First-principles data

Compound  Symmetry  System  Method  Remark  Isotropic ²⁹Si hyperfine coupling a [MHz]  Axial ²⁹Si hyperfine coupling b (A∥ = a + 2b) [MHz]
diamond cubic Si  Fd-3m  Mg on Si's site, charge -1, spin 1/2, about C3v symmetry, nucleus: Si with 3 Si at 2.32 to 2.34 Å and 1 Mg at 2.51 Å, 4.17 Å from the atom with the most spin, mean of 3 alike  HSE06 hybrid DFT  rough, as it's sensitive to the k-mesh; the isotropic part lacks core polarization  -11.3  -3.98